Simulation summary

Q: What does GGA-PBEsol give for a film, in (100) orientation, of ZnMg$_5$O$_6$ (approximately 13 Å thick)?
A: The lattice parameter along the a axis is 2.989 angstrom, the unit-cell parameter b is 5.970 angstrom, the mean nearest-neighbor separation is 2.098 angstrom and the thickness t measured between outermost atomic centres is 10.66 angstrom.

Task: estimate the GGA-PBEsol result for AgCo$_2$Ir(110) surface [Pmmm, no. 47] (8.5 Å thick film).
Answer: electronic density of states near the Fermi level (within about 0.2 eV) 1.224 states/eV per atom and degree of spin polarisation around E$_F$ -46.64 %

Task: estimate the GGA-PBEsol result for the (11-20) surface of MgZnO2 [P3m1] (6.5 Å film).
Answer: surface energy 1.24 J m⁻²

Q: What does r²SCAN give for Zr$_2$Hf$_2$C$_3$ [R3m, no. 160]?
A: The electronic density of states near the Fermi level (within about 0.4 eV) is 0.337 states/eV per atom.

Q: What does MACE-MPA-0 (machine-learned potential) give for ZrHfAg$_4$Ba$_2$O$_8$ [P-1, no. 2]?
A: The bulk modulus B$_0$ is 81 GPa.

Q: What does PBE+D4 give for the Sb$_{\mathrm{Al}}$[0] defect (next to 1 As and 3 Sb) in ordered AlAs$_{0.5}$Sb$_{0.5}$ [P3m1, no. 156] (periodic cell with 36 atoms) (remark: doubtful)?
A: The net spin magnetization integrated over the cell is 0.248 Bohr magnetons and the maximum site-projected spin moment is 0.068 Bohr magnetons.

Q: What does r2SCAN+D3(BJ) give for an isolated sheet of Sn$_2$HfS$_5$Se [Cm, no. 8] (layer number N = 1)?
A: The cleaving energy is 0.29 J m⁻².

Q: What does HSE give for ordered Zr$_{0.5}$Ti$_{0.5}$O$_2$(100) surface [Pmn2$_1$, no. 31] (7.8 Å thick film)?
A: The valence band maximum below the vacuum level is 8.41 eV.

Q: What does SevenNet-0 (machine-learned potential) give for Ti$_3$ScN$_4$ [Pm-3m, no. 221]?
A: The formation energy per atom is -1.82 eV per atom.

Q: What does PET-OMat-S (machine-learned potential) give for the (11-20) surface of MgGeN2 [P3m1] (8.1 Å film)?
A: The surface energy is 1.10 J m⁻².

Q: What does PBE+D3 give for the Se$_{\mathrm{Cl}}$ defect (next to 1 Li) in InLiCs$_2$Cl$_4$ [P4mm, no. 99] (1 of 16 replaced) (remark: doubtful: it includes the strain energy of another functional's geometry)?
A: The ΔE$_{sub}$ is 3.37 eV.

Q: What does GGA-PBEsol give for Al$_4$Co$_3$(001) surface [C2/m, no. 12] (4.5 Å thick film)?
A: The E$_{vac}$ − E$_F$ is 4.27 eV.